Within r2SCAN+rVV10, ordered CaGe0.5Si0.5N2 (I-4, no. 82) is found to have a bulk modulus B_0 of 140 GPa. a (001)-oriented tetragonal bismuth oxychloride surface was studied in r2SCAN, where its ionization potential (IP) equals 7.78 eV. Within HSE06, ordered AgIn0.5Ga0.5TeSe (C2, no. 5) is found to have a theoretical bandgap of 1.15 eV. Within r2SCAN, Li8MgNi (P4mm, no. 99) is found to have a ΔH_f of -0.01 eV atom⁻¹.